Computed values

r²SCAN+rVV10 predicts that K3AgNp2S6 in C2/m has a me* along a of 5.8 mₑ and an electron mass parallel to the b-axis of 27 mₑ. r²SCAN gives TiFe4Pt in F-43m an on-site magnetic moment m_Ti of -1.01 μB, an on-site magnetic moment m_Fe of 2.67 μB and an on-site magnetic moment m_Pt of 0.37 μB. r²SCAN+rVV10 gives Tl3PbIn3Br8 in R-3m a main component Vzz of the EFG tensor at Tl of 3.67 ×10²¹ V/m², an electric field gradient asymmetry η at the thallium nucleus of 0.55, a main component Vzz of the EFG tensor at Pb of 0.033 ×10²¹ V/m², an electric field gradient asymmetry η at the lead nucleus of 0.00, a main component Vzz of the EFG tensor at In of 1.37 ×10²¹ V/m² and an electric field gradient asymmetry η at the indium nucleus of 0.53. r²SCAN gives HfNb2As in Cmcm a V/N of 18.4 Å^3/atom. r²SCAN+rVV10 gives La6PtP2S3 in C2/m an avg. Bader vol. (La) of 22.4 Å³, an avg. Bader vol. (Pt) of 33.7 Å³, an avg. Bader vol. (P) of 31.4 Å³ and an avg. Bader vol. (S) of 29.1 Å³. r²SCAN+rVV10 gives La3Se2S in I4/mmm a plasma energy of 5.01 eV, a √⟨v_F²⟩ of 6.50 ×10⁵ m/s, an electrical resistivity times electron MFP of 14.0 ×10⁻¹⁶ Ω m², a minimum plasma energy ħω_p of 4.71 eV, a maximum plasma frequency of 5.15 eV and a ρλ along the most favorable axis of 13.0 ×10⁻¹⁶ Ω m². r²SCAN+rVV10 gives DyCo(CN)6·4H2O in Cmcm a me* of 21.00 mₑ. r²SCAN+rVV10 predicts that LaSn2Sb2 in Cmcm has an imaginary dielectric function ε2 (interband only) at 3 eV of 15 and an imaginary dielectric function ε2 (interband only) at 5 eV of 6.1. r²SCAN+rVV10 gives K6BaBr8 in Fm-3m a band gap pressure coefficient of 172 meV/GPa, a theoretical derivative of the band gap with respect to ln V of -2.36 eV, a theoretical dE_g^dir/d ln V of -2.36 eV and a bulk modulus −V(∂P/∂V) of 13.7 GPa. r²SCAN predicts that Cs2PoF6 in P-3m1 has a me* of 2.40 mₑ. r²SCAN predicts that CaRh3Zn2 in P6/mmm has an avg. Bader vol. (Ca) of 13.7 Å³, an avg. Bader vol. (Rh) of 20.3 Å³ and an avg. Bader vol. (Zn) of 13.1 Å³. r²SCAN predicts that FeCu5Ga2 in P4/mmm has a main component Vzz of the EFG tensor at Fe of -0.20 ×10²¹ V/m² and an electric field gradient asymmetry η at the iron nucleus of 0.00. r²SCAN predicts that Cr5Ni5Rh2 in C2/m has a plasma energy of 2.00 eV, a √⟨v_F²⟩ of 1.27 ×10⁵ m/s, an electrical resistivity times electron MFP of 17.7 ×10⁻¹⁶ Ω m², a minimum plasma energy ħω_p of 1.64 eV, a maximum plasma frequency of 2.50 eV and a ρλ along the most favorable axis of 11.7 ×10⁻¹⁶ Ω m². r²SCAN gives CrFe4Al3 in P4/mmm a shear modulus of 77.2 GPa, an E of 195 GPa, a transverse contraction ratio of 0.27, a crystallographic density Dx of 6.07 g/cc, a bulk modulus −V(∂P/∂V) of 139 GPa and a universal anisotropy of 2.0. r²SCAN predicts that ScNiAl2 in Cmcm has a main component Vzz of the EFG tensor at Sc of -3.37 ×10²¹ V/m², an electric field gradient asymmetry η at the scandium nucleus of 0.74, a magnitude of CQ(Sc) of 17.9 MHz, a highest zero-field quadrupole resonance frequency of the Sc nuclei of 3.62 MHz, a main component Vzz of the EFG tensor at Ni of 2.50 ×10²¹ V/m² and an electric field gradient asymmetry η at the nickel nucleus of 0.36. r²SCAN gives ZrMn4Al in F-43m a magnetic moment per atom of 0.00 Bohr magnetons per atom.